Task: estimate the DD-r²SCAN result for the Sc_Ce defect in fluorite cerium(IV) oxide (total spin moment of 3 μB in the +2 charge state and 2 μB in the +1 charge state) (remark: the same atoms are lower as another defect; from an extrapolated curve; such barriers missed their lab check, and real ones can be far lower).
Answer: classical barrier for electron capture at charge state +2 (configuration-coordinate diagram) 0.51 eV, Marcus barrier for conduction-band electron capture by the +2 charge state 0.69 eV, classical barrier for hole capture at charge state +1 (configuration-coordinate diagram) 0.01 eV and nonradiative hole capture barrier in the Marcus approximation, charge state +1 before capture 0.04 eV

Task: estimate the dielectric-dependent r²SCAN hybrid on r²SCAN geometries result for Cu substituting for Ga at the Ga core of a 30° Shockley partial in gallium monophosphide (GaP) in F-43m (Burgers vector 1/6⟨112⟩, line along ⟨110⟩, glide plane (111), core structure: glide set, with its core atoms paired along the line, one defect per 15.4 Å of line) (remark: the same calculation in r2SCAN missed its lab check in Si).
Answer: dislocation binding energy with the Fermi level at the middle of the band gap, positive if attractive, defect charge -2 in the bulk and 0 at the dislocation core 0.81 eV